Formula & Symmetry & Theory & Result \\
\hline
Be7MgS5Se3 & No. 156 & HSE06 & calculated minimum direct band gap 4.473 eV; harmonic average of the effective mass of holes over crystal directions 0.552 mₑ; median photon energy hν for optical transitions 8.124 eV \\
Zn3Sr2BaO6 & No. 5 & r2SCAN+rVV10 & enthalpy of formation -2.33 eV per atom \\